Simulation summary

Formula & Symmetry & Method & Formation enthalpy [eV per atom] \\
\hline
Mg₅SSe₄ & I4/mmm, #139 & vdW-DF-C09 & -1.4 \\